When diffusion of the Sc self-interstitial along the Σ3 (112)[1-10] symmetric tilt grain boundary in L12 Al3Sc is calculated with r²SCAN (remark: not checked against measurements; a path might leave an antisite behind; may depend on the cell's width; the defect's lowest form includes an antisite, and might come apart), the migration barrier in the easiest direction minus the bulk's is 1.59 eV and the migration barrier in the easiest direction minus the bulk's, plus the segregation energy is -1.91 eV.